Computed values

gas-phase ion-pair formation e⁻ + SnCl3(StBu) → SnCl3⁻ + StBu⁺ (rearranged) + e⁻ by ωB97M-V//ωB97X-D3(BJ) (remark: not checked against measurements) -> minimum energy thermochemically required for the reaction at 0 K 5.07 eV
amorphous InGaZnO4, O atom (bonded to 3 In and 1 Zn; 3.52 Å from the defect) at an O vacancy (charge +2; the missing O was bonded to 1 In and 2 Ga; nearest metals Ga at 1.9 Å, Ga at 2.2 Å, In at 2.3 Å, Zn at 2.8 Å and Zn at 2.9 Å) by HSE06 on r²SCAN geometries (remark: such values missed their lab check; a learned potential made the glass; the sign means little, as η is near 1) -> oxygen-17 quadrupolar coupling C_Q -2.68 MHz
vacant O site in amorphous In–Ga oxide (In:Ga = 2:1), 180-atom sample no. 7 by DD-PBE0 + transition-state theory with r²SCAN prefactors (remark: a learned potential made the glass; not checked against measurements; corrected for the glass's own relaxation) -> activation energy of the defect diffusion coefficient, charge +2, 100–400 °C 1.39 eV, log10 of the frequency factor D_0 for diffusion in cm²/s, charge +2, 100–400 °C -0.6
gas-phase reaction SiMe3(NiPr2) → SiMe3(NHiPr) + propene by PBE0-D3(BJ) -> imaginary frequency of the transition state (absolute value) 946 cm⁻¹, C-H distance of the breaking bond at the TS 1.714 angstrom, N-C distance of the breaking bond at the TS 1.633 angstrom, R_TS(N-H) for bond formation 1.130 angstrom
interstitial H in amorphous In-Ga-Zn oxide (In:Ga:Zn = 2:1:2), 161-atom sample no. 4 by HSE06 + transition-state theory with r²SCAN prefactors (remark: a learned potential made the glass; the activation energy is too high, to judge by measurements; corrected for the glass's own relaxation) -> activation energy of the defect diffusion coefficient, charge +1, 100–400 °C 1.18 eV, log10 of the frequency factor D_0 for diffusion in cm²/s, charge +1, 100–400 °C -1.7
amorphous GaZnO_x (Ga/Zn = 5/1), O atom (bonded to 3 Ga; 3.39 Å from the defect) at an O vacancy holding one H (charge -1; as H on metal; the missing O was bonded to 2 Ga and 1 Zn; nearest metals Ga at 1.2 Å, Ga at 1.8 Å, Zn at 2.5 Å, Ga at 3.3 Å and Ga at 3.3 Å) by LAK on r²SCAN geometries (remark: such values missed their lab check; a learned potential made the glass; metals trap two of the electrons, and in HSE06 such forms are almost never as stable as charge +1) -> oxygen-17 quadrupolar coupling C_Q 5.52 MHz
SiH(CH3)3 + SiH2Cl2 → SiHCl(CH3)2 + SiH2ClCH3 (gas-phase ligand exchange) by ωB97X-D3(BJ) -> Δ‡S at 298 K and 1 bar (singlet PES, referenced to separated reactants) -179.8 J/(mol K), change in zero-point energy on going from the free reactants to the singlet transition state 7.1 kJ/mol
gas-phase dissociative electron attachment e⁻ + P(OMe)2 → P(OMe) + OCH3⁻ by B2GP-PLYP-D3(BJ)//ωB97X-D3(BJ) (remark: not checked against measurements) -> minimum energy thermochemically required for the reaction at 0 K 2.06 eV
amorphous GaZnO_x (Ga/Zn = 1/5), O atom (neighbours Zn at 1.98 Å (which has 4 O), Zn at 2.04 Å (3 O), Zn at 2.06 Å (4 O), Zn at 2.09 Å (4 O); 3.1 Å from the defect) at an O vacancy holding one H (charge 0; as H on metal; the missing O was bonded to 2 Ga and 1 Zn; nearest metals Ga at 1.9 Å, Ga at 2.0 Å, Ga at 2.5 Å, Zn at 2.5 Å and Zn at 3.1 Å) by HSE06 on r²SCAN geometries (remark: not checked against measurements; a learned potential made the glass; this form is never the stable one in HSE06) -> isotropic component of the ¹⁷O hyperfine tensor -93.0 MHz, ¹⁷O hyperfine tensor eigenvalue closest to zero -67.0 MHz, ¹⁷O hyperfine principal value (intermediate in magnitude) -67.0 MHz, principal ¹⁷O HFCC (largest in magnitude) -145 MHz
α-cristobalite SiO2(101) surface with 4.9 Si-H groups per nm², reaction HfCl4 → HfCl3* + Cl* (opening one of the surface's Si-O bonds), 1.63 nm² cell by rev-vdW-DF2//r²SCAN+rVV10 (remark: r2SCAN+rVV10 missed its lab check on barriers) -> activation barrier relative to the adsorbed state 1.51 eV, apparent barrier (transition state vs. separated reactants) 1.17 eV
SiOₓ (amorphous, x = 1.75, cell formula Si40O70), one H2 molecule, at one cell's bottleneck, in a ring of 8 Si and 7 O atoms, centred 2.19 Å from the nearest atom of the undisturbed glass, closest contact H to O 2.22 Å by r²SCAN+rVV10 (remark: the glass is a bond-switching model) -> jump length across the barrier 6.7 angstrom, Δr_max of the glass atoms (initial to final state of the jump) 0.1 angstrom, diffusion barrier of that individual hop from its less stable site, with coarser settings 0.39 eV, E_TS − E(deeper site) for that single hop at coarser settings 0.52 eV
bare Cu(110), recoil ejection of Cu from the surface, kick along the outward normal to the Cu atom, which has 11 Cu-Cu bonds to the surface and lies 1.14 Å below the highest atom, 0.72 nm² cell at 0 K by PBEsol on r²SCAN geometries (remark: the same calculation in r2SCAN missed its lab check on differences between elements' cohesive energies) -> frozen-geometry removal energy E_rem of neutral Cu 5.25 eV
gaseous SiF2ClI, name: chlorodifluoroiodosilane by ωB97M-V//ωB97X-D3(BJ) -> vertical ionization potential 10.45 eV, adiabatic IP 10.04 eV
clean (0001) surface of ruthenium, reaction Hf(NMe2)4 → C8H23HfN4* + H* (by C-H scission; Hf(NMe2)4 = tetrakis(dimethylamido)hafnium) at a full inhibitor layer of ethanol (bound by EtOH → C2H5O* + ½ H2; 5.7 per nm²), less one molecule per cell,, 1.57 nm² cell, gas at 10 Pa by transition-state theory on rev-vdW-DF2//r²SCAN+rVV10 (remark: not checked against measurements; an unconfirmed saddle; the inhibitors move aside, over an unknown barrier; with estimated vibrations) -> Arrhenius activation energy for reaction from the adsorbed state (250 °C) 0.41 eV, log10 of the rate constant from the adsorbed state in s⁻¹ at 250 °C 4.7, log10 of the backward rate constant (s⁻¹) at 250 °C 7.8, log10 of the reactive sticking coefficient at 250 °C -12.9
the gas-phase dissociation AlH2Et⁻ → AlHEt⁻ + H by ωB97M-V//ωB97X-D3(BJ) (remark: not checked against measurements) -> D(0 K) 2.72 eV
CH2C(a) → CH2(a) + C(a) on the cobalt (0001) surface by optB88-vdW//rev-vdW-DF2 (remark: not checked against measurements) -> reaction energy for separately adsorbed reactants and products 0.74 eV
the gas-phase reaction MoO2HCl → MoO2 + HCl by ωB97M-V//PBE0-D3(BJ) (remark: not checked against measurements) -> ΔrH(298 K) 300.0 kJ/mol, Δ_rG (298 K, 1 bar) 256 kJ/mol, Δ_rG (500 K, 1 bar) 226 kJ/mol, Δ_rG (700 K, 1 bar) 197 kJ/mol
the reaction Ni(tmeda)Cl2* → NiCl2* + tmeda* on Ni/Si-terminated NiSi(111), tmeda: tetramethylethylenediamine by rev-vdW-DF2 (remark: this method missed its lab check; the path may rise further; it probably has a faster way to split; only an estimate, as no saddle converged) -> barrier height from the adsorbed reactant to the transition state 0.33 eV, transition-state level on the energy profile, with the gas-phase reactant as zero -1.88 eV
the gas-phase dissociation RuO3F2⁻ → RuO3F + F⁻ by ωB97M-V//ωB97X-D3(BJ) (remark: not checked against measurements; the double hybrid and the other functionals disagree; unsure, as CCSD(T) disagrees; spin-contaminated) -> D(0 K) 3.41 eV
a-TiO2, one H2O molecule, at one cell's lowest site, centred 2.32 Å from the nearest atom of the undisturbed glass, closest contact H to O 1.95 Å by r²SCAN+rVV10 (remark: not checked against measurements; a learned potential made the glass; for the intact gas, which may also react with the glass) -> incorporation energy E_inc (free-gas reference, negative means bound) -1.04 eV, zero-point vibrational energy (ZPVE) correction to the solution energy 0.13 eV
vacuum-separated ZrO2 (011) slab containing 8 cation planes and constructed from the non-centrosymmetric orthorhombic structure (space group Pca2_1), polar axis c, with 4 H2O taken up on each face and 1 × (H⁺ taken off on the positive face and H⁺ added on the negative face) per 38 Å² cell by LDA on r²SCAN+rVV10 geometries (remark: not checked against measurements; some molecules are loosely bound and turn easily; sensitive to the arrangement of H) -> ΔE_vac (P+ surface minus P− surface) 0.85 eV
alpha-Al2O3 in R-3c, C on Al's site, charge +3, spin 1, about C1 symmetry, nucleus: Al with 6 O at 1.83 to 1.99 Å, 1.88 Å from the atom with the most spin by DD-PBE0 on HSE06 geometries (remark: the isotropic part lacks core polarization) -> ²⁷Al Fermi contact coupling A_iso -12.9 MHz, axial part b of the aluminum-27 hyperfine interaction (A∥ = A_iso + 2b) 0.66 MHz
clean (110) surface of tungsten, reaction [C5H7O2]* + HfCp2Cl2 → Cl* + [C5H7O2]Hf(C5H5)2Cl* (HfCp2Cl2 = dichlorobis(cyclopentadienyl)hafnium) at a full inhibitor layer of acetylacetone (enol) (bound by Hacac → C5H7O2* + ½ H2; 2.7 per nm²), 1.48 nm² cell by rev-vdW-DF2//r²SCAN+rVV10 (remark: not checked against measurements) -> ΔE_rxn (separated reactants → adsorbed products) 0.17 eV
4H-silicon carbide in P6_3mc, no. 186, nearest-neighbor Cl_{C}–H_{i} pair, 4H polytype, charge +1, spin 1/2, on the quasi-cubic site of C, about C1 symmetry, nucleus: Cl with 4 Si at 2.21 to 2.51 Å, part of the defect, 2.51 Å from the atom with the most spin by HSE06 (remark: the isotropic part lacks core polarization; in a test radical the isotropic part was over 25% off the all-electron value) -> smallest-magnitude principal value of the ³⁵Cl hyperfine tensor 72.3 MHz, intermediate-magnitude principal value of the ³⁵Cl hyperfine tensor 73.7 MHz, largest-magnitude principal component of A(³⁵Cl) 79.1 MHz
amorphous InZnO_x (In/Zn = 1/1), Zn atom (bonded to 4 O; 3.92 Å from the defect) at interstitial H (charge -1; as a hydroxyl; nearest metals In at 2.3 Å, In at 2.7 Å, Zn at 2.8 Å, In at 2.8 Å and Zn at 3.0 Å) by LAK on r²SCAN geometries (remark: such values missed their lab check; a learned potential made the glass; it may ionize in a larger cell; metals trap two of the electrons, and in HSE06 such forms are almost never as stable as charge +1; includes a lasting rearrangement of the glass) -> ⁶⁷Zn quadrupolar coupling constant C_Q -28.8 MHz
polar orthorhombic (Pca21) ZrO2 with Al on 6.25% of the cation sites and compensating vacancies on 1.56% of the O sites, stress-free, one quasi-random Zr30Al2O63 cell, uniform polarization reversal with oxygen crossing the cation planes, through Pbcm by r2SCAN (remark: not checked against measurements) -> activation barrier for ferroelectric switching 139.7 meV per formula unit, energy offset of the reversed-polarization state from the starting state, without dopant migration 15.0 meV per formula unit, P_s along c (ΔP/2) 75.2 μC cm⁻²
substitutional B at the Co site 0.1 Å below the Co/Si-terminated CoSi(100) surface by BEEF-vdW on rescaled rev-vdW-DF2 geometries (remark: the same calculation in rev-vdW-DF2 missed its lab check on pure metals) -> energy of the impurity at this site relative to the same kind of site 4.3 Å deep (negative means more stable here) -2.02 eV
Zn/Hf co-substituted wurtzite AlN with cation-site fractions of 8.33% Zn and 8.33% Hf, (0001) film at 0% biaxial strain, one quasi-random Al40Zn4Hf4N48 cell by r2SCAN (remark: not checked against measurements) -> longitudinal wave velocity along the c axis at constant electric displacement 9.01 km s⁻¹
gaseous CHCl, name: chloromethylene by ωB97X-D3(BJ) (remark: a ground state's spin is unsure) -> internuclear separation R(C–H) 1.107 angstrom, internuclear separation R(C–Cl) 1.680 angstrom, θ_Cl-C-H 105 °
reorganized amorphous HfO2 surface with F after removal of 5.0 O/nm² and addition of 2 F in place of each, removal of one surface atom as HfF4(g), 1.20 nm² cell by RPBE//r²SCAN+rVV10 (remark: not checked against measurements; a rebuilt layer, which a real surface needn't reach; an upper bound; one patch of a glass that a learned potential made) -> lowest removal energy found among the sites, with any ligands supplied by the surface 0.84 eV
Ga in place of one Al atom in the top plane of the Al-terminated Al3Ti(110) surface by r²SCAN+rVV10 on rescaled rev-vdW-DF2 geometries (remark: the same calculation in rev-vdW-DF2 missed its lab check on pure metals) -> ΔE_sub (Ga from GaH3(g) − 3/2 H2(g), Al to Al(s)) -1.80 eV, energy of the impurity at this site relative to the same kind of site 5.4 Å deep (negative means more stable here) -0.25 eV
a 2-atom Cu cluster on monolayer 1T-SnS2, unreacted with the surface by rev-vdW-DF2 (remark: the same calculation in r2SCAN+rVV10 missed its lab check; a much lower form may have been missed; the flat form isn't level) -> energy of the heaped or upright form less the flat-lying form 1.79 eV